Computed values

With HSE, we obtain for CuCNSe in R3m a CBM effective mass of 0.45 m_0.

Calculations on substitutional Pb on the Bi site (PbBi) in palladium bismuth manganese oxide Pd₃Bi₂MnO₈ in P-1 (1 of 4 replaced) with GGA-PBEsol yield an electronic density of states near the Fermi level (within about 0.4 eV) of 0.137 states/eV per atom, a spin polarisation in the vicinity of the Fermi level of 0.70 %, a total magnetization of the cell of 5.838 μ_B and a maximum spin magnetic moment on a single atom of 2.459 μ_B.

With BEEF-vdW, we obtain for intermetallic La₂RhSn₄(110) surface in Amm2 (film 6.5 angstroms in thickness) a workfunction of 3.88 eV.

With GGA-PBEsol, we obtain for substitutional F on the O site (FO) (next to 4 Sn) in a sheet of tin copper oxide Sn₃CuO₄ (1 of 16 replaced) a workfunction of 4.35 eV.

Calculations on substitutional Li on the Al site (LiAl) in 211 MAX phase AlTi₂C (1 of 8 replaced) with r²SCAN+rVV10 yield an electronic density of states near the Fermi level (within about 0.4 eV) of 0.465 states/eV per atom.

With GGA-PBEsol, we obtain for In₃NPSb in Cm an electronic density of states near the Fermi level (within about 0.4 eV) of 0.148 states/eV per atom.

With r²SCAN, we obtain for the molybdenum zinc nitride Mo₃Zn₂N in P4₁32 an enthalpy of formation of -0.20 eV per atom.

With GGA-PBEsol, we obtain for the (10-10) face of yttrium iron silicide Y₂Fe₃Si in P6₃/mmc (film 4.4 angstroms in thickness) a specific surface energy of 1.48 J/m2.

With r²SCAN, we obtain for Rb2K2Cd2SnSi in Amm2 a cell volume per atom of 37.5 A^3/atom.

Calculations on intermetallic Nb₂Sn(001) surface in I4/mmm (film 4.5 angstroms in thickness) with PBEsol+DMFT yield a theoretical bandgap of 0.00 eV.

With HSE, we obtain for intermetallic LaAu₃Al₃ in Pmmn a theoretical bandgap of 0.00 eV.

Calculations on the (11-20) face of cadmium zinc selenide Cd₂Zn₃Se₅ in R3m (film 4.1 angstroms in thickness) with HSE yield an electron affinity (EA) of 3.32 eV.

With MS-PBEl, we obtain for the (100) face of yttrium iron arsenide YFe₄As₂ in P4₂/mnm (film 10.7 angstroms in thickness) (remark: doubtful: it includes the strain energy of another functional's geometry) a specific surface energy of 1.38 J/m2.

With GGA-PBEsol, we obtain for substitutional In on the Ge site (InGe) (next to 4 Ge) in Ge₃Si in Pmm2 (1 of 24 replaced) a substitution energy E_sub of 0.68 eV.

With HSE, we obtain for neutral interstitial In (Inᵢ) in intermetallic ZrPdIn₅ in P4/mmm (28-atom simulation cell, with respect to the elemental phases) (remark: doubtful: it includes the strain energy of another functional's geometry) an E_f of 2.18 eV.

With PBEsol+D3(BJ), we obtain for the (001) face of sodium cadmium arsenide NaCdAs in Pnma (film 8.0 angstroms in thickness) a valence band maximum below the vacuum level of 3.17 eV.